Task: estimate the r2SCAN result for Pd2SbAs2P [No. 4].
Answer: E_form -0.30 eV/atom

Task: estimate the r2SCAN+rVV10 result for ordered Pd2In0.5Al0.5 [No. 31].
Answer: bulk modulus 165 GPa

Task: estimate the r2SCAN+rVV10 result for antiperovskite Ca3SnO [Pm-3m].
Answer: calculated energy gap 0.11 eV

Q: What does HSE06 give for SnThLaCs3S6 [No. 182]?
A: The calculated energy gap is 2.66 eV.

Q: What does r2SCAN+rVV10, without spin-orbit coupling, averaged at 300 K, over all directions give for Be8Zn2Se7S3 [No. 1]?
A: The average hole effective mass is 0.62 m_0.

Q: What does r2SCAN+rVV10 give for Mo3Hg2I7Br [No. 2]?
A: The E_form is -0.42 eV/atom.

Q: What does the study of a defect (r2SCAN, against HSE06's band edges) give for H_i in Ba6Si2O [No. 14]?
A: The defect formation energy at mid-gap under the most favorable growth conditions is -0.20 eV.

Q: What does r2SCAN give for Al5Be10Au18Cu2Ir10 [No. 87]?
A: The E_form is -0.43 eV/atom.

Task: estimate the r2SCAN result for a neutral Ag vacancy in YAgTe2 [P-421m] (Ag-rich).
Answer: formation energy E_f 0.53 eV

Task: estimate the r2SCAN result for Ta5Ru14Sn9 [I4/mmm].
Answer: E_form -0.25 eV/atom

Q: What does r2SCAN+rVV10 give for InLaSrSeS3 [No. 62]?
A: The crystallographic density Dx is 4.95 g/cc, the formation energy ΔEcp relative to the most competing phases is 31 meV per atom and the E_coh per atom is 4.83 eV/atom.

Q: What does r2SCAN give for In2PdY [No. 63]?
A: The crystallographic density Dx is 8.02 g/cc, the formation energy ΔEcp relative to the most competing phases is 8 meV per atom, the E_coh per atom is 4.02 eV/atom and the DOS at the Fermi level is 0.39 per eV per atom.

Q: What does HSE06 give for VTi2O5 [No. 63]?
A: The calculated energy gap is 0.00 eV.

Q: What does r2SCAN give for Mo8Sc3N16 [No. 10]?
A: The E_form is -0.87 eV/atom.

Q: What does HSE06 give for BeSi4O9 [No. 5] (carriers: electrons)?
A: The minimum eigenvalue of the electron effective mass tensor at the HSE06 level is 0.49 m_0, the HSE06 conduction-band effective mass in the heavy-mass direction is 0.52 m_0, the assured electron DOS mass mde calculated with the HSE06 hybrid functional is 0.50 m_0, the electron complexity factor (HSE06) is 1, the assured electron complexity factor (HSE06) is 1 and the minimum same-k energy spacing from the lowest conduction band to the next near the conduction band minimum in HSE06 is 0.84 eV.

Q: What does r2SCAN give for Be4W3Ti3Si2 [No. 38]?
A: The net spin moment is 0.00 Bohr magnetons per atom.

Task: estimate the derived from HSE06, and from the study of doping limits (r2SCAN, against HSE06's band edges) result for ZnCdGe2As4 [No. 82].
Answer: width of the Fermi-level window between the doping limits 1.06 eV

Q: What does r2SCAN give for Zn2Ag2Lu3 [No. 139]?
A: The atomic volume is 20.4 Å^3/atom.

Task: estimate the r2SCAN+rVV10 result for CuAu-ordered GaAlAs2 [P-4m2].
Answer: bulk modulus 76 GPa

Task: estimate the r2SCAN result for SrZr2N3 [P-3m1].
Answer: atomic volume 13.6 Å^3/atom

Q: What does r2SCAN give for the (010) surface of BePdCl6 [P1]?
A: The surface energy γ is 0.05 J/m².

Q: What does r2SCAN give for NiAgO2 [No. 12]?
A: The rigidity modulus is 41 GPa and the Young's modulus E is 114 GPa.

Task: estimate the r2SCAN result for a (01-18)-oriented surface of In3Pt2 [No. 164].
Answer: surface energy γ 0.92 J/m²

Task: estimate the r2SCAN+rVV10 result for the (10-10) surface of Y2Mg2Si2Te [P63/mmc].
Answer: surface energy γ 0.96 J/m²

Task: estimate the HSEsol result for Pb15GdPS15 [I4mm].
Answer: net spin moment 0.22 Bohr magnetons per atom

Q: What does r2SCAN+D4 give for W2Ta2O11 [No. 166]?
A: The net spin moment is 0.00 Bohr magnetons per atom.

Task: estimate the r2SCAN+rVV10 result for AlHg2AgO4 [No. 114].
Answer: bulk modulus 64 GPa

Q: What does r2SCAN+rVV10 give for a (0001)-oriented surface of Pb2Zr3C2 [No. 166]?
A: The surface energy γ is 0.47 J/m².

Q: What does r2SCAN+rVV10 give for HfTe8 [No. 162]?
A: The calculated energy gap is 0.48 eV.

Q: What does r2SCAN give for a (110)-oriented surface of Al14V [No. 136]?
A: The workfunction is 4.20 eV.

Task: estimate the SCAN result for interstitial H in antifluorite Mg2Ge [Fm-3m] (remark: in a cell of 12 atoms).
Answer: effective volume of one added hydrogen atom 3.0 Å3

Q: What does r2SCAN give for EuHf17C9N35F [No. 156]?
A: The atomic volume is 12.4 Å^3/atom.